{"formula": "orthorhombic TaRhGe", "sg": "Pnma", "case": "(0 1 0) facet, d_slab = 3.8 Å", "xc": "DFT-r2SCAN", "electronic density of states near the Fermi level (within about 0.2 eV) [states/eV per atom]": 0.798}
{"formula": "PtNb2S4Se2", "sg": "C2/m", "xc": "r²SCAN+D3(BJ)", "electronic density of states near the Fermi level (within about 0.2 eV) [states/eV per atom]": 0.169}
{"formula": "MgYAu2Zn2", "sg": "P-3m1", "xc": "r²SCAN+D3(BJ)", "electronic density of states near the Fermi level (within about 0.2 eV) [states/eV per atom]": 0.426}
{"formula": "orthorhombic Ca2LaIr", "sg": "Pnma", "case": "(1 1 0) facet, d_slab = 8.9 Å", "xc": "HSE12s", "electronic density of states near the Fermi level (within about 0.2 eV) [states/eV per atom]": 0.673}
{"formula": "rhombohedral RuPtAl4", "sg": "R-3m", "case": "(11-20) facet, d_slab = 6.2 Å", "xc": "BEEF-vdW", "electronic density of states near the Fermi level (within about 0.2 eV) [states/eV per atom]": 0.502}
{"formula": "monoclinic ZrTiN", "sg": "C2/m", "case": "(0 0 1) facet, d_slab = 4.9 Å", "xc": "DFT-PBEsol", "electronic density of states near the Fermi level (within about 0.2 eV) [states/eV per atom]": 1.142}
{"formula": "tetragonal Ba2SnBi2", "sg": "P4/mbm", "case": "(1 0 0) facet, d_slab = 12.6 Å", "xc": "r²SCAN+SOC", "remark": "doubtful", "electronic density of states near the Fermi level (within about 0.2 eV) [states/eV per atom]": 0.340}
{"formula": "monoclinic Ca8Mg2Rh", "sg": "C2/m", "case": "(0 0 1) facet, d_slab = 13.4 Å", "xc": "r²SCAN-L", "electronic density of states near the Fermi level (within about 0.2 eV) [states/eV per atom]": 0.957}
{"formula": "tetragonal Pd8In", "sg": "I4/mmm", "xc": "DFT-r2SCAN", "electronic density of states near the Fermi level (within about 0.2 eV) [states/eV per atom]": 1.094}
{"formula": "tetragonal BaWFeP2", "sg": "I-4m2", "xc": "DFT (LDA)", "electronic density of states near the Fermi level (within about 0.2 eV) [states/eV per atom]": 0.795, "degree of spin polarisation around E_F [%]": -1.96, "maximum site-projected spin moment [μ_B]": 1.710}
{"formula": "tetragonal Zr4PtGa", "sg": "I422", "case": "(1 0 0) facet, d_slab = 13.3 Å", "xc": "DFT-PBEsol", "electronic density of states near the Fermi level (within about 0.2 eV) [states/eV per atom]": 1.119}
{"formula": "hexagonal TaNiCu", "sg": "P-6m2", "case": "(11-20) facet, d_slab = 4.1 Å", "xc": "rMS-RPBEl", "electronic density of states near the Fermi level (within about 0.2 eV) [states/eV per atom]": 0.973}
{"formula": "hexagonal Sc3Pt2Ag3", "sg": "P-62m", "xc": "rev-vdW-DF2", "electronic density of states near the Fermi level (within about 0.2 eV) [states/eV per atom]": 0.710}
{"formula": "tetragonal Cu2Ge", "sg": "P4/nmm", "case": "(0 0 1) facet, d_slab = 11.9 Å", "xc": "r²SCAN+SOC", "remark": "doubtful", "electronic density of states near the Fermi level (within about 0.2 eV) [states/eV per atom]": 0.390}
{"formula": "tetragonal Zr2TaGe2", "sg": "P4/mbm", "xc": "DFT-PBEsol", "electronic density of states near the Fermi level (within about 0.2 eV) [states/eV per atom]": 0.435}
{"formula": "monoclinic V3WCr", "sg": "C2/m", "case": "(0 0 1) facet, d_slab = 5.8 Å", "xc": "r²SCAN+rVV10", "electronic density of states near the Fermi level (within about 0.2 eV) [states/eV per atom]": 1.096}
{"formula": "cubic CaWF6", "sg": "Fm-3m", "case": "(0 0 1) facet, d_slab = 12.6 Å", "xc": "DFT-PBEsol", "electronic density of states near the Fermi level (within about 0.2 eV) [states/eV per atom]": 1.815}
{"formula": "hexagonal Mg3Ir2RhIn3", "sg": "P-62m", "xc": "DFT-r2SCAN", "electronic density of states near the Fermi level (within about 0.2 eV) [states/eV per atom]": 0.367}
{"formula": "tetragonal IrCoPtAl", "sg": "P4mm", "case": "(1 1 0) facet, d_slab = 7.8 Å", "xc": "DFT-PBEsol", "electronic density of states near the Fermi level (within about 0.2 eV) [states/eV per atom]": 0.965, "degree of spin polarisation around E_F [%]": -45.40, "maximum site-projected spin moment [μ_B]": 1.985}
{"formula": "trigonal Ca2Au6Sb", "sg": "P-3m1", "case": "(10-10) facet, d_slab = 22.0 Å", "xc": "r²SCAN+rVV10", "electronic density of states near the Fermi level (within about 0.2 eV) [states/eV per atom]": 0.313}
{"formula": "monoclinic Fe2Co2Al7", "sg": "C2/m", "case": "(0 1 0) facet, d_slab = 7.4 Å", "xc": "HSE03", "electronic density of states near the Fermi level (within about 0.2 eV) [states/eV per atom]": 0.215, "degree of spin polarisation around E_F [%]": 46.97, "maximum site-projected spin moment [μ_B]": 2.485}
{"formula": "TiPdAu2", "sg": "Pmmn", "case": "(001) surface, 9.9 Å film", "xc": "TM", "electronic density of states near the Fermi level (within about 0.2 eV) [states/eV per atom]": 0.837}
{"formula": "rhombohedral BaIrGa2", "sg": "R-3m", "case": "(10-10) facet, d_slab = 12.3 Å", "xc": "r²SCAN+SOC", "electronic density of states near the Fermi level (within about 0.2 eV) [states/eV per atom]": 0.534}
{"formula": "Ti3Ru4Al", "case": "(100) slab, slab thickness ca. 9 Å, Miller indices {110} in the underlying cubic lattice, Ir substitution at the outermost Al positions", "xc": "DFT-PBEsol", "electronic density of states near the Fermi level (within about 0.2 eV) [states/eV per atom]": 0.894}